First-principles data

Ge-Ge + O complex at a regular bond near the nitrided GeO2/Ge(001) interface, Ge side of interface 2, d = 1.1 Å by HISS (remark: one site in one model; one charge is only metastable; the defect moves or rebonds away from this site; its rebonding leaves an atom further out short of a bond; the same calculation in HSE06 missed its lab check) -> +2/0 CTL with respect to the VBM of Ge -0.43 eV